Simulation summary

crystal & symmetry & case & functional & remark & volume [Å^3/atom] \\
\hline
Y2HgAl & P4/mmm & - & PET-OMat-S (machine-learned potential) & - & 24.7 \\
CSe2 & Cmce & at 0.5 GPa & r2SCAN+D4 & - & 27.4 \\
SiW & P2_13, #198 & - & DFT-r2SCAN & - & 14.4 \\
CuIn4Ni2 & R-3m, #166 & - & DFT-r2SCAN & - & 18.7 \\
GeMn3Sn2 & P6/mmm, #191 & magnetic moments reversed on every other (0001) plane & DFT-PBEsol & - & 17.0 \\
FeHf2Sn2Zr4 & Amm2, #38 & - & MACE-MPA-0 (machine-learned potential) & doubtful: it relaxed to a cell whose proportions differ from the given one's by over 8% & 21.0 \\
Nb8Ti & I4/mmm, #139 & (100) biaxial strain, ε = -3.6% & PET-OMat-S (machine-learned potential) & - & 17.6 \\
Zr4RuAlC2 & P-6m2 & - & PET-MAD-S 1.6 (machine-learned potential) & - & 16.5 \\